{"compound": "InGaZnO4", "space_group": "P2/m", "system": "W on In's site next to interstitial O, with its cations ordered, on the In site with 6 O neighbours at a mean 2.19 Å, net spin 1 μB at charge +2 and 0 μB at charge +1, in a metastable form at charge +1", "method": "r2SCAN", "remark": "one charge is never the lowest (negative U); this method missed its lab check", "transition level above valence band (+2/+1) [eV]": 0.21, "transition level below conduction band (+2/+1) [eV]": 1.58}
{"compound": "cubic Ga7AlAs8", "space_group": "F-43m", "system": "potassium on the aluminum site, chemically ordered alloy", "method": "r2SCAN with HSE06 band edges + a polaron self-interaction correction", "remark": "spin-orbit coupling matters here, and is left out; may be too deep; a charge may not be stable", "transition level above valence band (-1/-2) [eV]": 0.90, "transition level below conduction band (-1/-2) [eV]": 0.59}
{"compound": "GaN", "system": "sulfur–vacancy complex (S_N–V_Ga), overall spin moment 3 μB when the defect charge is +1, 2 μB when it is 0, metastable arrangement when it is 0", "method": "r2SCAN", "remark": "the spin is unsure; this method missed its lab check", "transition level above valence band (+1/0) [eV]": 0.64, "transition level below conduction band (+1/0) [eV]": 1.72}
{"compound": "Cl_Se in freestanding 1L WSe2 (2H phase, biaxial strain ε = −2%)", "method": "dielectric-dependent range-separated hybrid r2SCAN", "remark": "such values missed their lab check", "transition level above valence band (+1/0) [eV]": 1.65, "transition level below conduction band (+1/0) [eV]": 1.01, "transition level relative to the vacuum level (+1/0) [eV]": -4.05, "transition level above valence band (0/-1) [eV]": 2.15, "transition level below conduction band (0/-1) [eV]": 0.51, "transition level relative to the vacuum level (0/-1) [eV]": -3.55}
{"compound": "cubic MgZn3Se4", "space_group": "P-43m", "system": "arsenic on the selenium site, chemically ordered alloy", "method": "DD-RSH-CAM", "remark": "a lower state may be missing; a charge may not be stable; an unsure finite-size correction; this method missed its lab check", "transition level above valence band (+5/+3) [eV]": 0.18, "transition level below conduction band (+5/+3) [eV]": 3.19}
{"compound": "ferroelectric orthorhombic HfO2", "system": "yttrium–vacancy complex (Y_Hf–V_O), lowest-energy configuration for each charge state", "method": "DD-r2SCAN", "remark": "its two charges lie on unlike sites or axes; not checked against measurements", "transition level above valence band (0/-1) [eV]": 4.93, "pressure coefficient of the transition level's height above the valence band (0/-1) [meV/GPa]": 5, "pressure coefficient of the transition level's depth below the conduction band (0/-1) [meV/GPa]": 6}
{"compound": "wurtzite BeO", "space_group": "P63mc", "system": "Bi on Be's site", "method": "r2SCAN with HSE06 band edges", "remark": "not converged with the cell's size; spin-orbit coupling matters here, and is left out; an unsure finite-size correction; a charge may not be stable; the host's gap may be too narrow", "transition level above valence band (-3/-4) [eV]": 9.25, "transition level below conduction band (-3/-4) [eV]": 0.31}
{"compound": "4H-SiC", "space_group": "P63mc", "system": "P on Si's site next to a vacancy of C, on the quasi-cubic site of C and the quasi-cubic site of Si, net spin 0 μB at charge +1 and 1 μB at charge 0, in a metastable form at charge +1", "method": "HSE06", "transition level above valence band (+1/0) [eV]": 2.07, "transition level below conduction band (+1/0) [eV]": 1.07}
{"compound": "ordered inverse spinel Zn2SnO4", "space_group": "P4122", "system": "interstitial molybdenum", "method": "r2SCAN with HSE06 band edges", "remark": "a lower state may be missing; the guest may have taken a host atom's site; less sure for a partly filled d or f shell; an unsure finite-size correction; a charge may not be stable; the host's gap may be too narrow", "transition level above valence band (+5/+4) [eV]": 1.15, "transition level below conduction band (+5/+4) [eV]": 2.12}
{"compound": "monoclinic BiSbTe3", "space_group": "P2/m", "system": "titanium on the antimony site, chemically ordered alloy", "method": "HSE06", "remark": "an unsure finite-size correction; spin-orbit coupling matters here, and is left out; less sure for a partly filled d or f shell; a charge may not be stable; this method missed its lab check", "transition level above valence band (+1/0) [eV]": 0.07, "transition level below conduction band (+1/0) [eV]": 0.57}
{"compound": "cubic MgZn7Se8", "space_group": "F-43m", "system": "interstitial boron, chemically ordered alloy", "method": "r2SCAN with HSE06 band edges", "remark": "a lower state may be missing; the guest may have taken a host atom's site; the host's gap may be too narrow", "transition level above valence band (+3/+1) [eV]": 1.00, "transition level below conduction band (+3/+1) [eV]": 1.50}
{"compound": "anosovite-type Ta3N5", "system": "palladium on the tantalum site, Wyckoff position 4c, coordinated by 6 N at an average distance of 2.08 Å", "method": "G0W0@r2SCAN + r2SCAN relaxation energies", "remark": "a lower state may be missing; less sure for a partly filled d or f shell; a charge may not be stable; an unsure finite-size correction; not converged with the cell's size; not checked against measurements", "transition level above valence band (-3/-5) [eV]": 2.18}
{"compound": "MgO", "system": "platinum on the magnesium site, total magnetic moment 0 μB for q = +2 and 1 μB for q = +1", "method": "r2SCAN", "remark": "this method missed its lab check", "transition level above valence band (+2/+1) [eV]": 1.97, "transition level below conduction band (+2/+1) [eV]": 3.72}
{"compound": "strontium interstitial in amorphous SiBCN with 8% hydrogen", "system": "ensemble mean over amorphous models, lowest-energy site in each", "method": "DD-PBE0 on r2SCAN geometries", "remark": "not checked against measurements; the glass is a bond-switching model; the guest binds to a flaw of the glass in some cells; a charge between them is left out, as it didn't stay on the guest", "transition level above valence band (+2/0) [eV]": 1.65}
{"compound": "rhombohedral LaAlO3", "system": "interstitial nitrogen", "method": "r2SCAN with HSE06 band edges", "remark": "a lower state may be missing; r2SCAN misplaces the host's 4f levels; the host's gap may be too narrow", "transition level above valence band (+3/+2) [eV]": 0.84, "transition level below conduction band (+3/+2) [eV]": 4.47, "transition level above valence band (0/-1) [eV]": 2.65, "transition level below conduction band (0/-1) [eV]": 2.67}
{"compound": "extra cobalt atom in amorphous SiOₓ where x = 1.5", "system": "ensemble mean over amorphous models, lowest-energy site in each", "method": "HSE06 on r2SCAN geometries", "remark": "not checked against measurements; the glass is a bond-switching model", "transition level above valence band (0/-1) [eV]": 2.70}
{"compound": "an extra Ag atom in amorphous GeSe", "system": "mean over cells' lowest sites", "method": "PBEsol on r2SCAN geometries", "remark": "not checked against measurements; a learned potential made the glass; a charge between them is left out, as it didn't stay on the guest", "transition level above valence band (+1/-1) [eV]": 0.31}
{"compound": "C-type Sc2O3", "system": "interstitial ruthenium", "method": "r2SCAN with HSE06 band edges", "remark": "a lower state may be missing; less sure for a partly filled d or f shell; the host's gap may be too narrow", "transition level above valence band (+2/+1) [eV]": 3.91, "transition level below conduction band (+2/+1) [eV]": 1.78, "transition level above valence band (+1/0) [eV]": 4.40, "transition level below conduction band (+1/0) [eV]": 1.30}
{"compound": "CdTe", "system": "interstitial zinc", "method": "r2SCAN+rVV10 with HSE06 band edges", "remark": "a lower state may be missing; spin-orbit coupling matters here, and is left out", "transition level above valence band (+2/0) [eV]": 1.17, "transition level below conduction band (+2/0) [eV]": 0.41}
{"compound": "single La impurity atom in a borosilicate glass of composition four B to 15 Si", "system": "ensemble mean over amorphous models, lowest-energy site in each", "method": "r2SCAN", "remark": "not checked against measurements; the glass is a bond-switching model", "transition level above valence band (+3/+1) [eV]": 2.18, "transition level above valence band (+1/0) [eV]": 4.73}
{"compound": "free-standing 2H-WS2 monolayer with Ca at the W site", "method": "r2SCAN+rVV10 + spin-orbit coupling", "remark": "such values missed their lab check", "transition level above valence band (0/-1) [eV]": 0.74, "transition level below conduction band (0/-1) [eV]": 0.97, "transition level relative to the vacuum level (0/-1) [eV]": -4.99, "transition level above valence band (-1/-2) [eV]": 1.70, "transition level below conduction band (-1/-2) [eV]": 0.01, "transition level relative to the vacuum level (-1/-2) [eV]": -4.02}
{"compound": "rhombohedral Bi2Te3", "space_group": "R-3m", "system": "interstitial silicon", "method": "HSE06", "remark": "a lower state may be missing; spin-orbit coupling matters here, and is left out; this method missed its lab check", "transition level above valence band (+4/+2) [eV]": 0.34, "transition level below conduction band (+4/+2) [eV]": 0.52}
{"compound": "substitutional Hf on the Mo site with an adjacent H adatom in freestanding single-layer 2H-MoSe2", "method": "r2SCAN+rVV10 + spin-orbit coupling", "remark": "depends on the cell's size; the same atoms are lower as another defect; such values missed their lab check", "transition level above valence band (+1/0) [eV]": -0.25, "transition level below conduction band (+1/0) [eV]": 1.72, "transition level relative to the vacuum level (+1/0) [eV]": -5.73}
{"compound": "an extra Ir atom in amorphous Ta2O5", "system": "mean over cells' lowest sites", "method": "HSE06 on r2SCAN geometries", "remark": "not checked against measurements; a learned potential made the glass", "transition level above valence band (+3/+1) [eV]": 2.75, "transition level above valence band (+1/-1) [eV]": 3.47}
{"compound": "an extra Ir atom in amorphous Si2N2O", "system": "mean over cells' lowest sites", "method": "DD-PBE0 on r2SCAN geometries", "remark": "not checked against measurements; a learned potential made the glass; the guest binds to a flaw of the glass in some cells", "transition level above valence band (+3/+2) [eV]": 0.42, "transition level above valence band (+2/+1) [eV]": 1.16, "transition level above valence band (+1/0) [eV]": 1.55, "transition level above valence band (0/-1) [eV]": 2.87}
{"compound": "GaAl7N8", "space_group": "Cm", "system": "interstitial Pd, an ordered alloy", "method": "DD-RSH-CAM", "remark": "a lower state may be missing; not converged with the cell's size; less sure for a partly filled d or f shell; this method missed its lab check", "transition level above valence band (+1/0) [eV]": 2.40, "transition level below conduction band (+1/0) [eV]": 3.59, "transition level above valence band (0/-2) [eV]": 5.54, "transition level below conduction band (0/-2) [eV]": 0.45}
{"compound": "Cl-adatom defect on free-standing monolayer GeSe in the puckered phase", "method": "r2SCAN+rVV10 + spin-orbit coupling", "remark": "one charge is never the lowest in HSE06 (negative U); such values missed their lab check", "transition level above valence band (+1/0) [eV]": 0.37, "transition level below conduction band (+1/0) [eV]": 1.19, "transition level relative to the vacuum level (+1/0) [eV]": -4.60, "transition level above valence band (0/-1) [eV]": 0.50, "transition level below conduction band (0/-1) [eV]": 1.07, "transition level relative to the vacuum level (0/-1) [eV]": -4.47}
{"compound": "nickel adatom defect on an unsupported 2H-MoS2 monolayer with 4% in-plane biaxial tensile strain", "method": "r2SCAN+rVV10", "remark": "such values missed their lab check", "transition level above valence band (+1/0) [eV]": -0.22, "transition level below conduction band (+1/0) [eV]": 1.10, "transition level relative to the vacuum level (+1/0) [eV]": -6.12}
{"compound": "zircon-type ZrSiO4", "system": "phosphorus–hydrogen complex (P_Si–H_i), lowest-energy configuration for each charge state", "method": "HSE06", "remark": "not checked against measurements", "transition level above valence band (0/-2) [eV]": 5.88, "pressure coefficient of the transition level's height above the valence band (0/-2) [meV/GPa]": 28, "pressure coefficient of the transition level's depth below the conduction band (0/-2) [meV/GPa]": 0}
{"compound": "alpha-Al2O3", "space_group": "R-3c", "system": "interstitial Mo, net spin 1 μB at charge -1 and 0 μB at charge -2", "method": "HSE06", "remark": "one charge is never the lowest (negative U)", "transition level above valence band (-1/-2) [eV]": 6.71, "transition level below conduction band (-1/-2) [eV]": 1.40}
{"compound": "ZnO", "system": "tellurium on the oxygen site, total magnetic moment 0 μB for q = +2 and 1 μB for q = +1", "method": "HISS", "remark": "this method missed its lab check", "transition level above valence band (+2/+1) [eV]": 1.25, "transition level below conduction band (+2/+1) [eV]": 2.22}
{"compound": "HfZrO4", "space_group": "Pc", "system": "interstitial N, net spin 0 μB at charge +3 and 1 μB at charge +2, in a metastable form at charge +2", "method": "DD-r2SCAN", "transition level above valence band (+3/+2) [eV]": 1.82, "transition level below conduction band (+3/+2) [eV]": 4.51}